Crystal, Space group, System, Functional, Remark, Result
NiFe, P6̄m2, "(112̄0) facet, 3.7 Å film", PET-OMat-S (machine-learned potential), -, E_surf 2.4 J/m2
Fe₄Ni, C2/m, -, MACE-MPA-0 (machine-learned potential), -, formation enthalpy 0.0 eV atom⁻¹
NbPt2Si3, Pmc21, "neutral Pt vacancy (10-fold site), 24-atom cell, from the pure elements", DFT-PBEsol, -, ΔEf 2.5 eV
BiSbTe₃, P2₁/m, "sheet, 1 layer", PBE0@PBE, -, computed energy gap 1.8 eV
ordered Hg₀.₅Cd₀.₅Se, -, "(11-20) film, about 9 Å thick, with Te for the outermost Se", HSE03, -, E_vac − E_VBM 5.8 eV
MnBi, P6₃/mmc, "(112̄0) facet, 4.2 Å film", WC, -, magnetization M 1.7 μ_B/atom
Mo₄Ag, Fmmm, -, DFT (LDA), doubtful: it includes the strain energy of another functional's geometry, formation enthalpy 0.2 eV atom⁻¹
MoReS₂Se₂, Cm, "sheet, 1 layer", rev-vdW-DF2, doubtful, work function Φ 4.2 eV